Calculated properties

With DFT (r2SCAN), we obtain for SrBePH (P3m1, #156) a hole mass (harmonic mean over directions) of 0.761 m_e.
With r²SCAN+D3(BJ)-ATM, we obtain for Cd4Mg2STe5 (P3m1, #156) a volume of 32.4 Å³ per atom.
Calculations on CdHgZn5Te7 (R3m) with hybrid DFT (HSE06) yield a theoretical smallest direct gap of 1.306 eV and a hole mass (harmonic mean over directions) of 0.286 m_e.
Calculations on La2CuBiS5 (Ima2, #46) with r²SCAN+D4 yield a mean electron mass of 0.62 electron masses.
Calculations on K3F2Br (Immm, #71) (+4.5% uniaxial strain parallel to [100]) with r²SCAN+rVV10 yield an energy relative to the unstrained cell of 3.244 meV/atom and a uniaxial stress, positive in tension of 0.926 GPa.
Calculations on MgHfIrIn (F-43m, #216) with DD-r²SCANH yield a theoretical band gap of 1.16 eV.
With hybrid DFT (HSE06), we obtain for Sc3Co2Ga (P4/mmm, #123) a theoretical band gap of 0.00 eV.
With rVV10, we obtain for ZrTa3Si4Te4 (I4mm, #107) ((001) plane strained biaxially by +1.2%) (remark: without LO-TO splitting) a top optical phonon of 378 cm⁻¹.